Within HSE06, manganese on a lattice site (Mn_{Ge}) in diamond-cubic Ge (at the measured lattice, charge -1, spin 2, about Cs symmetry, nucleus: Ge with 4 Ge at 2.43 to 2.45 Å, 4.04 Å from the atom with the most spin) (remark: the isotropic part lacks core polarization) is found to have an isotropic ⁷³Ge hyperfine constant of -3.67 MHz and a ⁷³Ge axial hyperfine parameter b (defined by A∥ = a + 2b) of -0.17 MHz.

Within HSE06, Au on Si's site in zinc-blende SiGe [F-43m] (an ordered alloy, charge 0, spin 1/2, about Cs symmetry, nucleus: Ge with 3 Si at 2.35 to 2.43 Å and 1 Au at 2.47 Å, 3.9 Å from the atom with the most spin) (remark: not the lowest state that a search found; the ground state is unsure; sensitive to the k-mesh; rough, as it's sensitive to the k-mesh; the isotropic part lacks core polarization) is found to have an isotropic ⁷³Ge hyperfine constant of 25.1 MHz and a ⁷³Ge axial hyperfine parameter b (defined by A∥ = a + 2b) of 5.18 MHz.